Simulation summary

ordered La4YSbSe0.5S1.5 (C2/m) by LDA -> density of states within about 0.4 eV of the Fermi level 1.007 states/eV per atom